Computed values

formula & space group & system & theory & remark & result & lab value \\
\hline
Ga1 V2 Zn2 & Cmcm & - & r²SCAN+SOC & - & magnetic anisotropy energy (MAE) 0.017 meV per magnetic atom & - \\
Ba7 Se5 Te1 & Cmcm & - & r²SCAN+rVV10 & - & distance between the nearest barium and selenium atoms 3.18 Å; distance between the nearest barium and tellurium atoms 3.53 Å & - \\
Ge3 Ir1 Sr1 & I4mm & - & r2SCAN & - & magnitude of C_Q(Ir) 25.7 MHz; highest Ir NQR frequency 12.9 MHz & - \\
β-BiF3(100)/orthorhombic GaO2H(100) heterointerface & - & - & r²SCAN+rVV10 with HSE06 band edges & this method missed its lab check & electron barrier from the substrate into the film -0.50 eV & - \\
Cr1 I8 Li6 & I4/mmm & - & r²SCAN+SOC & - & chromium orbital moment m_orb for S ∥ a 0.021 Bohr magnetons & - \\
Sc2CrRu3 & P63/mmc & - & r²SCAN+SOC & - & Sc orbital moment for magnetization along the c axis -0.005 Bohr magnetons; Cr orbital moment for magnetization along the c axis -0.021 Bohr magnetons; scandium orbital moment m_orb for S ∥ a -0.005 Bohr magnetons; chromium orbital moment m_orb for S ∥ a -0.002 Bohr magnetons & - \\
ordered Hf0.5Ti0.5O2 & P-1 & Nb_{Hf} center & r²SCAN with HSE06 band edges & - & classical barrier ΔE_b for non-radiative hole capture in the 0 charge state 4.33 eV & - \\
ScIrGa4Al & P4/mmm & 193Ir Mössbauer spectrum & r2SCAN & - & Mössbauer quadrupole splitting of iridium 0.84 mm/s; V_zz at the Ir nucleus 5.47 ×10²¹ V/m²; EFG asymmetry parameter η at the Ir site 0.00 & - \\
P4/mmm CoPt(100) on C2/c Bi2Se3O10(100) & - & - & r²SCAN+rVV10 with HSE06 band edges & this method failed a lab check: a barrier's change between two metals on one substrate & Schottky barrier height for electrons 2.08 eV & - \\
Ag2 Mg1 Si1 Te4 & I-42m & Vac_{Mg}^0 center, Mg-rich & r²SCAN+rVV10 & ends as Ag on Mg's site, 4.4 Å from a vacancy of Ag & ΔM_net 0.0 Bohr magnetons & - \\
Cr2 Ir1 Mn1 N1 & Pmm2 & - & r2SCAN & - & magnitude of C_Q(Ir) 80.8 MHz; highest Ir NQR frequency 41.7 MHz & - \\
α-Al4SiC4 & - & conduction-band electrons & r²SCAN+SOC & - & highest power factor normalised by the relaxation time at 300 K 8.2 ×10¹⁰ W/(m K² s); highest power factor normalised by the relaxation time at 600 K 23 ×10¹⁰ W/(m K² s); highest power factor normalised by the relaxation time at 900 K 41 ×10¹⁰ W/(m K² s) & - \\
Co3 Fe1 S8 & R-3 & - & r²SCAN+SOC & - & magnetic anisotropy energy density 0.048 MJ/m³; magnetic anisotropy energy (MAE) 0.016 meV per magnetic atom; anisotropy field B_a 0.57 T; hardness parameter κ 1.16; theoretical maximum energy product 9 kJ/m³ & - \\
Li1 O6 Os1 Yb2 & P21/c & - & r2SCAN & - & V_zz at the Os nucleus 4.63 ×10²¹ V/m²; EFG asymmetry parameter η at the Os site 0.71 & - \\
Cd1 Hg1 S1 Te1 & R3m & holes in the valence band & HSE06+SOC & - & absolute Seebeck coefficient S(T = 600 K) at doping level N = 1e+18 cm⁻³ 8 μV K⁻¹; absolute Seebeck coefficient S(T = 600 K) at doping level N = 1e+19 cm⁻³ 159 μV K⁻¹; absolute Seebeck coefficient S(T = 600 K) at doping level N = 1e+20 cm⁻³ 108 μV K⁻¹ & - \\
H2 O4 Se1 & P212121 & - & r²SCAN+rVV10 & - & square root of the a-axis mean-square displacement of O at 298 K 0.130 Å; rms displacement of O along the b axis at 298 K 0.140 Å; rms vibrational amplitude of oxygen in the c direction at 298 K 0.162 Å & - \\
Eu1 In2 S2 Se2 & Cccm & - & r²SCAN+U & - & Θ_CW -5.7 K & - \\
Ag1 Cu1 Ge1 Hg1 S4 & I-4 & - & r2SCAN & - & V_zz at the Ag nucleus 0.47 ×10²¹ V/m² & - \\
Cl2 Cs1 Hg1 & I4/mmm & - & r²SCAN+rVV10 & - & V_zz at the Hg nucleus -8.51 ×10²¹ V/m²; EFG asymmetry parameter η at the Hg site 0.00 & - \\
Hg1 In2 Te4 & I-42m & - & MS2 & - & calculated band-gap energy 0.72 eV & band gap 0.9 eV (defect stannite, single crystal, 300 K, direct, E perpendicular to c, electroreflectance) \\
As1 Si2 Sr5 & I4/mcm & - & r2SCAN & - & distance to the convex hull 8 meV atom⁻¹; cohesive energy per atom 3.39 eV/atom & - \\
B1 Ir2 Ni1 Sc1 & P4/mmm & - & r2SCAN & - & V_zz at the Ir nucleus -19.1 ×10²¹ V/m²; EFG asymmetry parameter η at the Ir site 0.65; magnitude of C_Q(Ir) 377 MHz; highest Ir NQR frequency 201 MHz & - \\
Ba4 Eu1 O12 Pd3 & C2/m & - & HSE06 & - & calculated band-gap energy 0.25 eV & - \\
B1 K1 O8 S2 & P4/ncc & at 600 K & r2SCAN & - & lattice thermal conductivity along the c axis 2.6 W/m·K & - \\